Computed values

formula & case & functional & remark & result \\
\hline
(111) surface of silicon with one H atop every top-layer Si atom & etch step H2O2(g) → H2O (near the surface, with no covalent bond to it) + O (on its neighbour Si and the site's own Si), with the surface's Si-Si (the named bond) parted (the first reaction of H2O2 near the Si-Si back bond of (*Si)2SiF2; once the site has reacted with 1 HF), surface unit cell of 1.15 nm² & RPBE//r2SCAN+rVV10 & r2SCAN+rVV10 missed its lab check on barriers; another bond may react more easily & activation energy Ea, referenced to the adsorbed state 0.56 eV; apparent activation barrier relative to the separated reactants 0.61 eV; reverse barrier 4.97 eV; overall barrier height, max(Ej − Ei) for state j after state i 0.61 eV \\
amorphous Si3N4 with surface densities of 4.3 NH2 and 4.3 NH per nm² & reaction phenol → OPh* + H* (by O-H scission, opening one of the surface's Si-N bonds), 1.16 nm² surface unit cell & r2SCAN+rVV10 & this method missed its lab check on barriers; its edge-sharing tetrahedra may be unusually reactive; one patch of a glass that a learned potential made; the slab has a lower form & activation energy Ea referenced to the adsorbed state 1.20 eV; ΔETS (vs. separated reactants) 0.10 eV \\
SiO2(101) surface (α-cristobalite) bearing 4.9 OH/nm² as single silanols & reaction O-Sn(NMe2)3* → O-Sn(NMe2)(NMeCH2)* + HNMe2 (hydrogen transfer between ligands; following O-H* + Sn(NMe2)4 → O-Sn(NMe2)3* + HNMe2; the grafted Sn is bonded to one O of the surface), surface cell area 1.63 nm² & rev-vdW-DF2//r2SCAN+rVV10 & not checked against measurements; a lower path may exist & reaction barrier 1.89 eV \\
H-terminated Si0.5Ge0.5(100)-(2×1) with one H per dimer atom & etch step (*GeH)(*Si)2Si(OH) + H2O(g) → (*Si)2Si(OH)2 + *GeH2 (H2O breaking the Si-Ge dimer bond), reacting Si initially bonded to O (1.66 Å), Si (2.35 Å), Si (2.36 Å) and Ge (2.47 Å), breaking the 2.47 Å bond, cell area 1.22 nm² & r2SCAN+rVV10 & this method missed its lab check on barriers; one random arrangement of the alloy & forward barrier from the adsorbed state 1.13 eV; transition state energy ETS referenced to the free reactants 0.66 eV; reverse barrier 1.69 eV \\